Relaxed structures from a DFT study of SiBrCH3 adsorbed on Si/Ti-terminated C54-TiSi2(131) (axes a < b < c)

They can include metastable forms and reference structures, such as a clean host or a free molecule. Learned potentials proposed many of the starting structures, and made any amorphous part.

A slab (BrCH3Si49Ti24), relaxed in rev-vdW-DF2 with the first 36 atoms held:
78
Lattice="11.2998 0 0 -0.3276 9.7828 0 0 0 25" pbc="T T F"
Ti 2.534 0.134 6.02
Si -0.004 1.211 6
Si 8.731 2.317 6.04
Ti 6.192 3.394 6.02
Si 3.653 4.472 6
Si 1.088 5.578 6.04
Ti 9.849 6.655 6.02
Si 7.311 7.733 6
Si 4.746 8.839 6.04
Si 6.667 0.95 6.575
Si 4.103 2.057 6.615
Ti 1.564 3.134 6.596
Si 10.325 4.211 6.575
Si 7.76 5.317 6.615
Ti 5.221 6.395 6.596
Si 2.682 7.472 6.575
Si 0.117 8.578 6.615
Ti 8.879 9.656 6.596
Si 4.083 0.167 8.302
Si 1.518 1.274 8.342
Ti 10.279 2.351 8.322
Si 7.74 3.428 8.302
Si 5.175 4.535 8.342
Ti 2.636 5.612 8.322
Si 0.098 6.689 8.302
Si 8.832 7.796 8.342
Ti 6.294 8.873 8.322
Si 8.189 1.013 8.918
Ti 5.651 2.09 8.898
Si 3.112 3.168 8.878
Si 0.547 4.274 8.918
Ti 9.308 5.351 8.898
Si 6.769 6.428 8.878
Si 4.204 7.535 8.918
Ti 1.666 8.612 8.898
Si 10.427 9.69 8.878
Si 0.526 2.373 10.623
Si 4.168 5.646 10.617
Si 7.837 8.917 10.633
Si 5.607 0.253 10.681
Ti 3.063 1.313 10.651
Si 9.25 3.517 10.671
Ti 6.695 4.594 10.662
Si 1.619 6.775 10.679
Ti 10.362 7.847 10.681
Si 7.225 2.151 11.186
Ti 2.089 4.295 11.209
Si 10.863 5.414 11.195
Ti 5.739 7.561 11.19
Si 3.242 8.661 11.177
Ti 9.728 1.042 11.271
Si 4.605 3.258 11.269
Si 8.265 6.525 11.265
Si 0.635 9.77 11.288
Ti 7.14 0.278 12.896
Si 4.678 1.273 12.89
Si 2.006 2.446 12.947
Ti 10.79 3.524 12.876
Si 8.282 4.586 12.872
Ti 3.167 6.799 12.881
Si 0.682 7.776 12.927
Si 5.654 5.741 12.973
Si 9.292 8.956 12.978
Ti 6.186 3.272 13.442
Ti 2.23 9.76 13.442
Si 0.069 1.003 13.489
Si 8.639 2.203 13.49
Si 3.66 4.286 13.452
Si 1.212 5.337 13.486
Si 7.23 7.587 13.467
Si 4.772 8.626 13.525
Ti 9.847 6.499 13.575
Si -0.131 4.166 15.161
Br 9.962 6.347 16.085
H 1.412 3.036 16.694
C 0.721 3.884 16.82
H 1.289 4.767 17.143
H -0.02 3.631 17.592

A slab (BrCH3Si49Ti24), relaxed in rev-vdW-DF2 with the first 36 atoms held:
78
Lattice="11.2998 0 0 -0.3276 9.7828 0 0 0 25" pbc="T T F"
Ti 2.534 0.134 6.02
Si -0.004 1.211 6
Si 8.731 2.317 6.04
Ti 6.192 3.394 6.02
Si 3.653 4.472 6
Si 1.088 5.578 6.04
Ti 9.849 6.655 6.02
Si 7.311 7.733 6
Si 4.746 8.839 6.04
Si 6.667 0.95 6.575
Si 4.103 2.057 6.615
Ti 1.564 3.134 6.596
Si 10.325 4.211 6.575
Si 7.76 5.317 6.615
Ti 5.221 6.395 6.596
Si 2.682 7.472 6.575
Si 0.117 8.578 6.615
Ti 8.879 9.656 6.596
Si 4.083 0.167 8.302
Si 1.518 1.274 8.342
Ti 10.279 2.351 8.322
Si 7.74 3.428 8.302
Si 5.175 4.535 8.342
Ti 2.636 5.612 8.322
Si 0.098 6.689 8.302
Si 8.832 7.796 8.342
Ti 6.294 8.873 8.322
Si 8.189 1.013 8.918
Ti 5.651 2.09 8.898
Si 3.112 3.168 8.878
Si 0.547 4.274 8.918
Ti 9.308 5.351 8.898
Si 6.769 6.428 8.878
Si 4.204 7.535 8.918
Ti 1.666 8.612 8.898
Si 10.427 9.69 8.878
Si 0.514 2.384 10.615
Si 4.17 5.644 10.619
Si 7.829 8.916 10.61
Si 5.602 0.259 10.687
Ti 3.046 1.329 10.69
Si 9.25 3.532 10.69
Ti 6.7 4.598 10.687
Si 1.618 6.767 10.669
Ti 10.373 7.847 10.653
Ti 9.726 1.053 11.217
Si 7.225 2.156 11.174
Ti 2.087 4.281 11.222
Si 10.877 5.423 11.212
Ti 5.748 7.558 11.186
Si 3.246 8.654 11.165
Si 4.604 3.264 11.281
Si 8.277 6.529 11.279
Si 0.625 9.778 11.315
Ti 7.142 0.291 12.899
Si 4.7 1.282 12.896
Ti 10.793 3.562 12.881
Ti 3.151 6.79 12.884
Si 0.719 7.777 12.868
Si 9.251 8.958 12.864
Si 1.948 2.43 13.03
Si 8.334 4.594 12.95
Si 5.621 5.737 12.965
Ti 6.2 3.276 13.445
Si 11.116 1.124 13.532
Si 8.687 2.187 13.5
Si 3.611 4.287 13.482
Si 1.134 5.337 13.541
Si 7.229 7.566 13.479
Si 4.786 8.612 13.496
Ti 2.269 9.718 13.478
Ti 9.876 6.575 13.558
Si 0.461 9.6 15.295
Br 10.414 7.593 15.93
H 0.889 1.747 16.822
C 0.447 0.742 16.916
H 10.672 0.847 17.122
H 0.925 0.224 17.761

A slab (BrCH3Si49Ti24), relaxed in rev-vdW-DF2 with the first 36 atoms held:
78
Lattice="11.2998 0 0 -0.3276 9.7828 0 0 0 25" pbc="T T F"
Ti 2.534 0.134 6.02
Si -0.004 1.211 6
Si 8.731 2.317 6.04
Ti 6.192 3.394 6.02
Si 3.653 4.472 6
Si 1.088 5.578 6.04
Ti 9.849 6.655 6.02
Si 7.311 7.733 6
Si 4.746 8.839 6.04
Si 6.667 0.95 6.575
Si 4.103 2.057 6.615
Ti 1.564 3.134 6.596
Si 10.325 4.211 6.575
Si 7.76 5.317 6.615
Ti 5.221 6.395 6.596
Si 2.682 7.472 6.575
Si 0.117 8.578 6.615
Ti 8.879 9.656 6.596
Si 4.083 0.167 8.302
Si 1.518 1.274 8.342
Ti 10.279 2.351 8.322
Si 7.74 3.428 8.302
Si 5.175 4.535 8.342
Ti 2.636 5.612 8.322
Si 0.098 6.689 8.302
Si 8.832 7.796 8.342
Ti 6.294 8.873 8.322
Si 8.189 1.013 8.918
Ti 5.651 2.09 8.898
Si 3.112 3.168 8.878
Si 0.547 4.274 8.918
Ti 9.308 5.351 8.898
Si 6.769 6.428 8.878
Si 4.204 7.535 8.918
Ti 1.666 8.612 8.898
Si 10.427 9.69 8.878
Si 0.527 2.384 10.623
Ti 6.702 4.588 10.64
Si 4.172 5.643 10.625
Si 7.829 8.906 10.624
Si 5.6 0.262 10.69
Ti 3.053 1.324 10.669
Si 9.255 3.51 10.674
Si 1.619 6.775 10.674
Ti 10.357 7.85 10.679
Ti 9.739 1.022 11.198
Si 7.226 2.153 11.214
Ti 2.079 4.304 11.217
Si 10.869 5.406 11.189
Ti 5.739 7.563 11.201
Si 3.243 8.668 11.183
Si 4.617 3.259 11.292
Si 8.256 6.512 11.267
Si 0.631 9.778 11.274
Ti 7.138 0.266 12.888
Si 4.681 1.288 12.899
Ti 10.784 3.534 12.934
Si 8.305 4.535 12.859
Si 5.659 5.724 12.943
Ti 3.171 6.808 12.889
Si 0.682 7.812 12.921
Si 2.018 2.447 12.967
Si 9.282 8.983 12.983
Si 0.007 0.998 13.441
Si 3.625 4.302 13.438
Si 8.732 2.091 13.489
Si 1.176 5.412 13.5
Ti 9.847 6.503 13.467
Si 7.257 7.571 13.487
Si 4.77 8.635 13.537
Ti 2.229 9.776 13.455
Ti 6.205 3.28 13.616
Si 10.834 4.643 15.116
H 9.872 7.203 15.372
C 10.219 6.276 15.944
Br 6.333 3.51 16.002
H 9.36 6.012 16.579
H 11.019 6.683 16.579

A slab (BrCH3Si49Ti24), relaxed in rev-vdW-DF2 with the first 36 atoms held:
78
Lattice="11.2998 0 0 -0.3276 9.7828 0 0 0 25" pbc="T T F"
Ti 2.534 0.134 6.02
Si -0.004 1.211 6
Si 8.731 2.317 6.04
Ti 6.192 3.394 6.02
Si 3.653 4.472 6
Si 1.088 5.578 6.04
Ti 9.849 6.655 6.02
Si 7.311 7.733 6
Si 4.746 8.839 6.04
Si 6.667 0.95 6.575
Si 4.103 2.057 6.615
Ti 1.564 3.134 6.596
Si 10.325 4.211 6.575
Si 7.76 5.317 6.615
Ti 5.221 6.395 6.596
Si 2.682 7.472 6.575
Si 0.117 8.578 6.615
Ti 8.879 9.656 6.596
Si 4.083 0.167 8.302
Si 1.518 1.274 8.342
Ti 10.279 2.351 8.322
Si 7.74 3.428 8.302
Si 5.175 4.535 8.342
Ti 2.636 5.612 8.322
Si 0.098 6.689 8.302
Si 8.832 7.796 8.342
Ti 6.294 8.873 8.322
Si 8.189 1.013 8.918
Ti 5.651 2.09 8.898
Si 3.112 3.168 8.878
Si 0.547 4.274 8.918
Ti 9.308 5.351 8.898
Si 6.769 6.428 8.878
Si 4.204 7.535 8.918
Ti 1.666 8.612 8.898
Si 10.427 9.69 8.878
Si 0.517 2.379 10.64
Ti 6.69 4.59 10.622
Si 4.17 5.655 10.626
Si 7.832 8.924 10.628
Si 5.599 0.262 10.693
Ti 3.051 1.325 10.673
Si 9.258 3.497 10.654
Si 1.61 6.774 10.681
Ti 10.363 7.832 10.681
Si 7.203 2.156 11.209
Ti 2.1 4.299 11.198
Si 10.883 5.385 11.186
Ti 5.748 7.57 11.188
Si 3.245 8.663 11.177
Ti 9.726 1.036 11.276
Si 4.611 3.263 11.295
Si 8.254 6.531 11.257
Si 0.629 9.768 11.277
Si 8.254 4.562 12.729
Ti 7.155 0.285 12.912
Si 4.685 1.298 12.923
Ti 10.769 3.526 12.919
Si 5.647 5.743 12.95
Ti 3.147 6.809 12.893
Si 0.682 7.776 12.926
Si 2.015 2.472 12.974
Si 9.293 8.924 12.987
Si 0.041 0.995 13.439
Ti 2.232 9.769 13.441
Si 3.613 4.321 13.485
Si 1.122 5.354 13.489
Ti 9.852 6.413 13.516
Si 7.242 7.558 13.529
Si 4.783 8.63 13.52
Si 8.713 2.186 13.557
Ti 6.214 3.294 13.553
Si 9.5 4.415 15.155
Br 7.081 3.935 15.908
C 10.24 3.872 16.817
H 0.03 4.02 16.766
H 10.037 2.809 17.015
H 9.834 4.475 17.644

A slab (BrCH3Si49Ti24), relaxed in rev-vdW-DF2 with the first 36 atoms held:
78
Lattice="11.2998 0 0 -0.3276 9.7828 0 0 0 25" pbc="T T F"
Ti 2.534 0.134 6.02
Si -0.004 1.211 6
Si 8.731 2.317 6.04
Ti 6.192 3.394 6.02
Si 3.653 4.472 6
Si 1.088 5.578 6.04
Ti 9.849 6.655 6.02
Si 7.311 7.733 6
Si 4.746 8.839 6.04
Si 6.667 0.95 6.575
Si 4.103 2.057 6.615
Ti 1.564 3.134 6.596
Si 10.325 4.211 6.575
Si 7.76 5.317 6.615
Ti 5.221 6.395 6.596
Si 2.682 7.472 6.575
Si 0.117 8.578 6.615
Ti 8.879 9.656 6.596
Si 4.083 0.167 8.302
Si 1.518 1.274 8.342
Ti 10.279 2.351 8.322
Si 7.74 3.428 8.302
Si 5.175 4.535 8.342
Ti 2.636 5.612 8.322
Si 0.098 6.689 8.302
Si 8.832 7.796 8.342
Ti 6.294 8.873 8.322
Si 8.189 1.013 8.918
Ti 5.651 2.09 8.898
Si 3.112 3.168 8.878
Si 0.547 4.274 8.918
Ti 9.308 5.351 8.898
Si 6.769 6.428 8.878
Si 4.204 7.535 8.918
Ti 1.666 8.612 8.898
Si 10.427 9.69 8.878
Si 0.527 2.41 10.613
Si 4.16 5.653 10.644
Si 7.831 8.922 10.62
Si 5.602 0.248 10.674
Ti 3.048 1.323 10.675
Si 9.247 3.513 10.661
Ti 6.693 4.587 10.683
Si 1.599 6.788 10.695
Ti 10.359 7.853 10.699
Si 10.835 5.398 11.144
Ti 9.735 1.06 11.21
Si 7.229 2.141 11.166
Si 4.636 3.224 11.209
Ti 5.749 7.561 11.199
Si 3.222 8.652 11.175
Si 0.948 0.019 11.261
Ti 2.08 4.334 11.31
Si 8.243 6.538 11.28
Ti 7.144 0.308 12.885
Ti 10.802 3.526 12.877
Si 8.354 4.553 12.883
Si 0.652 7.864 12.935
Si 4.655 1.365 12.967
Si 1.977 2.44 12.957
Si 5.671 5.723 12.974
Ti 3.146 6.833 12.968
Si 9.275 9.018 12.969
Ti 6.267 3.245 13.418
Ti 9.802 6.562 13.424
Si 4.765 8.721 13.385
Ti 2.557 0.014 13.451
Si 11.262 1.033 13.488
Si 8.762 2.122 13.527
Si 3.786 4.211 13.507
Si 0.909 5.49 13.518
Si 7.259 7.604 13.492
Si 2.373 4.88 15.237
Br 3.219 6.96 15.963
H 1.555 2.978 16.584
C 1.967 3.968 16.833
H 2.873 3.843 17.444
H 1.22 4.53 17.412
